DFT results

compound	space group	functional	Hill shear modulus [GPa]	E_VRH [GPa]	Voigt-Reuss-Hill Poisson ratio ν_VRH	polycrystalline longitudinal elastic wave velocity v_l [km/s]	polycrystalline shear wave velocity [km/s]	θ_D from elastic constants [K]
Ir-Pt-Al compound IrPt2Al4	#12	PET-OMAD-S (machine-learned potential)	49.17	131.6	0.338	4.346	2.149	288.8